{"formula": "MgO", "case": "defect pair of the O vacancy and a Ti dopant on a Mg site, charge state -1, S = 3/2, approximately C_4v symmetry", "xc": "HSE06 hybrid DFT", "integrated spin density summed over all Mg sites [electrons]": 0.45, "integrated spin density summed over all O sites [electrons]": 0.37, "integrated spin density summed over all Ti sites [electrons]": 2.18}